First-principles data

1. pristine Ru(0001) against a methylated amorphous SiO2 model of SiOCH bearing 2.8 Si-CH3 and 1.4 OH groups per nm², initial uptake of tricarbonyl(trimethylenemethane)ruthenium after the inhibitor aniline (100 Pa; a layer with a one-molecule gap in each cell wherever it stays), gas-phase precursor at a pressure of 10 Pa: transition-state theory on r2SCAN+rVV10 (no better than guessing on published processes) (remark: this method missed its lab check on sticking probabilities; first steps on ideal surfaces, not a film's selectivity; one patch of a glass that a learned potential made; the limits are for a further step that takes 1 s or no time; the slab may have a lower form; this approach missed its lab check on selectivity; uptake on Ru(0001) may be too high; uptake on SiOCH is rough) lower bound on the base-10 logarithm of the uptake rate on Ru(0001) relative to SiOCH at 250 °C 9.7, lower bound on the base-10 logarithm of the uptake rate on Ru(0001) relative to SiOCH at 350 °C 8.9, upper limit of the log10 uptake-rate ratio Ru(0001)/SiOCH at 250 °C 11.1, upper limit of the log10 uptake-rate ratio Ru(0001)/SiOCH at 350 °C 12.2